First-principles data

DFT-r2SCAN run on m-HfO2, Sn_Hf, neutral charge state finished: distance between Sn and its 4th closest O neighbour = 2.12 angstrom, Sn–O stretching force constant for the 4th nearest O atom = 4.7 eV/Å², distance between Sn and its 5th closest O neighbour = 2.14 angstrom, Sn–O stretching force constant for the 5th nearest O atom = 4.0 eV/Å², distance between Sn and its 6th closest O neighbour = 2.19 angstrom, Sn–O stretching force constant for the 6th nearest O atom = 1.7 eV/Å²